Simulation summary

Within DFT-LDA, tetragonal AgAlS2 [P-4m2] (pressure: 1.5 GPa) is found to have a static k value of 8.
monoclinic BBiO4Sr [C2/m] was studied in r2SCAN meta-GGA, where its static k value equals 29.
SrCuH3 [Cmc21] (at 2.5 GPa) was studied in r2SCAN meta-GGA, where its static k value equals 11.
Within DFT (PBEsol), monoclinic ordered Sn0.5Si0.5O2 [P2/c] is found to have a static k value of 13.
Within r2SCAN meta-GGA, monoclinic S2SeTeZn4 [Cm] (remark: doubtful) is found to have a static k value of 10.
LiAgAl2Se4 [I-42m] (+3.6% shear strain between [110] and [001]) was studied in r2SCAN meta-GGA, where its static k value equals 8.
Within DFT (PBEsol), rhombohedral La4O12Ti3 [R-3] (-1.2% biaxial strain parallel to (11-20)) is found to have a static k value of 51.
Within r2SCAN meta-GGA, orthorhombic CdSe3Zn2 [Imm2] (pressure: 1 GPa) is found to have a static k value of 10.
Within DFT (PBEsol), rhombohedral AlCsHSb [R3m] is found to have a static k value of 10.
rhombohedral KNbO3 [R3m] was studied in r2SCAN meta-GGA, where its static k value equals 33. In the lab, KNbO3 (Amm2) shows a static permittivity of 1000 (component associated with r42).
monoclinic Be2Cd2HgS6Zn [Cm] (+1.5% shear deformation between [100] and [010]) was studied in r2SCAN meta-GGA, where its static k value equals 11.
monoclinic ordered Sr2Se0.5S2.5 [Cm] was studied in r²SCAN+D3(BJ)-ATM, where its static k value equals 18.
Within DFT (PBEsol), monoclinic ZnC4H4O4 [C2] is found to have a static k value of 4.
trigonal NiO6SrTe [P312] was studied in r2SCAN meta-GGA, where its static k value equals 10.
Within DFT (PBEsol), trigonal AgGaHP [P3m1] (keeping the KGaPH lattice) (remark: doubtful) is found to have a static k value of 38.
monoclinic CdLiO2Rb [C2/m] (+3% biaxial strain parallel to (001)) was studied in DFT (PBEsol) (remark: doubtful), where its static k value equals 10.